β-zinc diphosphide in P2_1/c
functional: DFT-HSE06
remark: doubtful: it includes the strain energy of another functional's geometry
E_f: -0.3 eV per atom
expt.: ZnP2 (phase not stated): formation enthalpy -24.3 kcal/mol (298 K)

Ti7NbMo2Ni2 in I4mm
functional: PET-OMat-S (machine-learned potential)
E_f: -0.1 eV per atom

LaPtGe2 in Cmcm
functional: mBEEF
E_f: -1.1 eV per atom

Sn2Ge2S3Se5 in Pm
functional: PET-MAD-S 1.6+D3(BJ) (machine-learned potential)
E_f: -0.3 eV per atom

Pb2ZnO2Cl2 in C2/m, freestanding sheet, 1-layer slab
functional: DFT (LDA)
remark: doubtful: it includes the strain energy of another functional's geometry
E_f: -1.4 eV per atom

CaYIr in F-43m
functional: PET-MAD-S 1.6+D3(BJ) (machine-learned potential)
E_f: -0.5 eV per atom

digallium pentatelluride (Ga2Te5) in C2/m
functional: r2SCAN+D3(BJ)
E_f: -0.3 eV per atom

Hf2PtS2Te4 in Cm
functional: PET-OMat-S (machine-learned potential)
remark: doubtful: it includes the strain energy of another functional's geometry
E_f: -0.8 eV per atom

Fe2Ni3Al3 in Amm2
functional: DFT-PBEsol
E_f: -0.5 eV per atom

Y3InS in Cmcm
functional: PET-OMat-S (machine-learned potential)
E_f: -1.1 eV per atom

IrSn2Pb2 in Pnc2
functional: PET-MAD-S 1.6 (machine-learned potential)
E_f: 0.0 eV per atom

Ag2Te3 in Immm
functional: MS-B86bl
remark: doubtful: it includes the strain energy of another functional's geometry
E_f: 0.0 eV per atom